{"compound": "(001) rocksalt ZrN surface", "system": "film 13.7 angstroms in thickness", "method": "DFT (PBEsol)", "work function [eV]": 2.35, "expt.": "ZrN (Fm-3m): work function 3.9 eV"}
{"compound": "(0001) alpha-Ga₂O₃ surface", "space_group": "R3̄c, rhombohedral", "system": "film 6.8 angstroms in thickness", "method": "PBE+D3(BJ)", "remark": "doubtful: it includes the strain energy of another functional's geometry", "surface formation energy [J m⁻²]": 1.42}
{"compound": "Sr2NF", "system": "(11-20) film, about 8 Å thick ({110} on the underlying cubic axes), with Cl for the outermost F", "method": "hybrid DFT (HSE06)", "conduction band minimum below the vacuum level [eV]": 1.52}
{"compound": "monoclinic Na₃InCo₂O₆ (sodium indium cobalt oxide)", "space_group": "C2/m, monoclinic", "method": "HSE03", "calculated energy band gap [eV]": 3.73}